At the DFT (LDA) level, a two-dimensional (2D) nanosheet of monoclinic SSb2SeTe (C2/m) (1 layer thick) shows an E_vac − E_CBM of 4.8 eV. At the BEEF-vdW level, the (10-11) trigonal As2O6Ra surface (P-31m) (10.4 Å thick) shows an E_vac − E_CBM of 3.7 eV. According to DFT (r2SCAN), the (100) surface of Cu2AlBS4 (I-4) (10.1 Å film) has an E_vac − E_CBM of 4.7 eV. According to HISS, the (110) monoclinic LiO6Si2V surface (C2/c) (12.5 Å thick) (remark: doubtful: this k-mesh is coarse for a metal) has an E_vac − E_CBM of 3.3 eV.